Simulation summary

With HSE06, we obtain for Mg3TaNb2N6 in C2/m, No. 12 a density of states within about 0.4 eV of the Fermi level of 0.260 states/eV per atom.